HgS$_{4}$Se$_{2}$Zn$_{5}$ (space group P3m1), sulfur-site arsenic (As$_{\mathrm{S}}$) (site 1 of 4), substituted fraction x = 1/16 by PBEsol (remark: doubtful) → net spin magnetization integrated over the cell 0.425 μB, largest single-site spin moment (m$_{max}$) 0.066 μB
BiCa$_{2}$K$_{2}$Sb (space group P4mm), bismuth-site germanium (Ge$_{\mathrm{Bi}}$), substituted fraction x = 1/4 by PBEsol → net spin magnetization integrated over the cell 1 μB, largest single-site spin moment (m$_{max}$) 0.386 μB
Cl$_{6}$Na$_{2}$SnSr (space group R3), neutral vacancy on the sodium sublattice (V$_{\mathrm{Na}}$) (site 1 of 2), 30-atom host supercell by r2SCAN+rVV10 → net spin magnetization integrated over the cell 1 μB, largest single-site spin moment (m$_{max}$) 0.304 μB
MoO$_{3}$-II (space group P2$_{1}$/m), molybdenum-site zirconium (Zr$_{\mathrm{Mo}}$), substituted fraction x = 1/8 by r2SCAN → net spin magnetization integrated over the cell 2 μB, largest single-site spin moment (m$_{max}$) 1.536 μB